| Crystal | Space group | Case | Method | Remark | Mean outward displacement of first-shell atoms from the defect site [angstrom] | Maximum host-atom displacement [angstrom] |
|---|---|---|---|---|---|---|
| monoclinic Ga2In3As5 | Cm, no. 8 | neutral Ga vacancy defect (Vac_Ga) (site 2 of 2), 40-atom host supercell | r2SCAN | - | -0.175 | 0.530 |
| zinc-blende GaN | F-43m | neutral N vacancy, 32-atom cell | PBE | - | -0.033 | 0.033 |
| tetragonal TiTaNb2C4 | P4mm, no. 99 | neutral Ti vacancy defect (Vac_Ti), 32-atom host supercell | r2SCAN | - | 0.069 | 0.095 |
| rhombohedral InAlN2 | R-3m, no. 166 | neutral In vacancy defect (Vac_In), 28-atom host supercell | PBEsol | - | 0.116 | 0.117 |
| monoclinic potassium iododichloride (KICl2) | P21/c, no. 14 | neutral I vacancy defect (Vac_I) (2-fold site), 32-atom host supercell | PBEsol | - | 0.467 | 0.804 |
| orthorhombic MnNiF4 | Cmmm, no. 65 | neutral Ni vacancy defect (Vac_Ni), 24-atom host supercell | PBEsol | - | 0.215 | 0.239 |
| tetragonal MgCdS2 | I-42d, no. 122 | neutral Cd vacancy defect (Vac_Cd), 32-atom host supercell | r2SCAN | doubtful: the cell, or its vacuum, may be too small for this result | 0.356 | 0.367 |
| Li2TaNbO6 | R3 | neutral Nb vacancy, 40-atom cell | PBEsol | - | 0.277 | 0.666 |
| Co3Ni3P4 | Pmm2 | neutral Ni vacancy (11-fold site), 30-atom cell | PBE | - | -0.016 | 0.056 |
| Ga6N5P | Cm | neutral Ga vacancy (site 2 of 6), 24-atom cell | r2SCAN | - | 0.239 | 0.258 |
| hexagonal HfRe2 | P63/mmc, no. 194 | neutral Hf-on-Re antisite (Hf_Re) (site 2 of 2), 36-atom host supercell | r2SCAN | - | 0.046 | 0.067 |
| trigonal Hf2Nb3WN6 | P3m1, no. 156 | neutral Nb vacancy defect (Vac_Nb) (site 2 of 3), 48-atom host supercell | PBE | - | 0.064 | 0.091 |
| cubic cadmium(II) selenide | F-43m, no. 216 | neutral Se vacancy defect (Vac_Se), 32-atom host supercell | PBE | - | -0.407 | 0.407 |
| SnSi3 | P-4m2 | neutral Sn-on-Si antisite (next to 4 Si), 32-atom cell | PBEsol | - | 0.184 | 0.184 |
| GaAlP2 | P-4m2 | neutral P-on-Al antisite, 32-atom cell | PBEsol | - | 0.035 | 0.035 |
| hexagonal MoSSe | P-6m2, no. 187 | neutral Se-on-S antisite (Se_S), 24-atom supercell at +2% (0001) epitaxial strain | rev-vdW-DF2 | - | 0.028 | 0.028 |
| orthorhombic HfSnS4 | Imma, no. 74 | neutral S vacancy defect (Vac_S) (next to 1 Hf and 2 Sn), 24-atom host supercell | r2SCAN | - | 0.143 | 0.445 |
| monoclinic GeSi3O8 | C2/m, no. 12 | neutral O vacancy defect (Vac_O) (site 3 of 3), 36-atom host supercell | LDA | - | -0.007 | 0.165 |
| rhombohedral Li4Ag2InBi | R3m, no. 160 | neutral Li-on-Ag antisite (Li_Ag) (next to 1 Bi, 3 In and 10 Li), 32-atom host supercell | PBEsol | - | 0.022 | 0.060 |
| zinc-blende GaSb | F-43m | neutral Sb vacancy, 32-atom cell | PBEsol | - | -0.717 | 0.717 |
| trigonal GaAl2As3 | P3m1, no. 156 | neutral Al vacancy defect (Vac_Al) (site 2 of 2), 24-atom host supercell | r2SCAN | - | -0.087 | 0.127 |
| trigonal AlGa3N4 | P3m1, no. 156 | neutral N vacancy defect (Vac_N) (site 3 of 4), 32-atom host supercell | r2SCAN | - | -0.066 | 0.067 |
| titanium(III) nitride (TiN) | - | neutral N vacancy defect (Vac_N), 32-atom host supercell | PBEsol | - | 0.085 | 0.085 |
| orthorhombic WMoN2 | Pmc21, no. 26 | neutral Mo vacancy defect (Vac_Mo), 32-atom host supercell | r2SCAN | - | 0.004 | 0.142 |
| trigonal In3As2Sb | P3m1, no. 156 | neutral Sb vacancy defect (Vac_Sb), 24-atom host supercell | PBEsol | - | -0.239 | 0.466 |
| WMoTe4 | Pm | neutral W-on-Te antisite (site 6 of 8), 24-atom cell | rVV10 | - | -0.156 | 0.253 |
| tetragonal BaAg2As2 | I4/mmm, no. 139 | neutral As vacancy defect (Vac_As), 25-atom host supercell | PBE | - | -0.148 | 0.209 |
| monoclinic In3Cu5O4 | P2, no. 3 | neutral In vacancy defect (Vac_In) (3-fold site), 24-atom host supercell | PBE | - | -0.031 | 1.439 |
| alpha-germanium(II) telluride | - | neutral Te vacancy defect (Vac_Te), 32-atom host supercell | PBE | - | -0.248 | 0.265 |
| Ni4AuCuSn2 | R-3m | neutral Au-on-Ni antisite (next to 1 Au, 3 Cu, 6 Ni and 4 Sn), 32-atom cell | r2SCAN | - | 0.045 | 0.177 |
| trigonal TiPdGe | P31m, no. 157 | neutral Ge vacancy defect (Vac_Ge) (next to 3 Pd and 6 Ti), 27-atom host supercell | PBE | - | -0.061 | 0.632 |
| hexagonal La2PtZnGe2 | P-6m2, no. 187 | neutral Pt vacancy defect (Vac_Pt), 24-atom host supercell | PBEsol | - | -0.015 | 0.025 |